DFT results

ScNi2B2C (space group I4/mmm), (100) surface, 10.0 Å film by SevenNet-0 (machine-learned potential) -> E_surf 1.65 J/m²
cubic Fe3O4 by r²SCAN+SOC -> near-Fermi-level density of states (DOS, window half-width ≈ 0.4 eV) 0.483 states/eV per atom, largest local magnetic moment (spin contribution) 4.037 μB, maximum magnitude of the site-projected orbital moment 0.037 μB [expt.: ordered moment = 3.6 μB (single crystal, for Fe, 298 K, B (octahedral) site, possibly 1.2% Ti, room temperature uncertain)]
Mg4In4Sn (space group I4/mmm), neutral Mg interstitial, 27-atom cell, from the pure elements by r²SCAN+rVV10 -> energy of formation 2.06 eV
MnAu5Al (space group P4/mmm), Co substituting for Mn, 1 in 4 by PBEsol -> substitution energy E_sub 1.01 eV
KHO (space group P21/c), neutral O vacancy, 24-atom cell, from the pure elements by r²SCAN+D3(BJ) -> energy of formation 4.01 eV
Mg3RhPt2 (space group P-3m1, #164) by SevenNet-0 (machine-learned potential) -> elastic tensor component C44 20.46 GPa, Poisson's ratio (Hill) 0.420, polycrystalline longitudinal sound velocity 3.835 km/s, S-wave velocity of the polycrystalline material 1.427 km/s, θD from elastic constants 193.0 K
Ti8AlSb2 (space group C2/m, #12), (110) slab, 11.8 Å thin film by PBEsol -> work function 3.74 eV
LaLu3Co2Sn5 (space group Cm, #8) by HSEsol -> near-Fermi-level density of states (DOS, window half-width ≈ 0.4 eV) 0.387 states/eV per atom, enthalpy of mixing ΔH_mix from the C2/m end members Lu4Co2Sn5 and La4Co2Sn5 -5.086 meV atom⁻¹
Sn3Si4 (space group C2/m, #12) by r²SCAN+SOC -> near-Fermi-level density of states (DOS, window half-width ≈ 0.4 eV) 0.035 states/eV per atom
TaPd6Zn (space group P4/mmm) by SOGGA -> near-Fermi-level density of states (DOS, window half-width ≈ 0.4 eV) 0.494 states/eV per atom
SrCaAg2O4 (space group P-1, #2) by SevenNet-l3i5 (machine-learned potential) -> B0 79 GPa
BiAs5Sb2Se4Te8 (space group Pm, #6) by MACE-MPA-0 (machine-learned potential) (remark: doubtful: it includes the strain energy of another functional's geometry) -> enthalpy of mixing ΔH_mix from the R3m end members Bi3SbSe2Te4 and As3SbSe2Te4 5.448 meV atom⁻¹
In4GaTe5 (space group Immm, #71) by PBEsol -> B0 49 GPa
BeAl2SiN4 (space group I-42m, #121), Sn_Al, substitution level 1/16 by LAK (remark: doubtful: it includes the strain energy of another functional's geometry) -> substitution energy E_sub 6.87 eV
Mo2RuCu (space group P4mm, #99), (110) slab, 6.7 Å thin film by optB88-vdW -> near-Fermi-level density of states (DOS, window half-width ≈ 0.2 eV) 1.131 states/eV per atom
ZrCuAl (space group Imma, #74), Hf_Zr, 25% Hf-doped by r2SCAN -> near-Fermi-level density of states (DOS, window half-width ≈ 0.4 eV) 0.891 states/eV per atom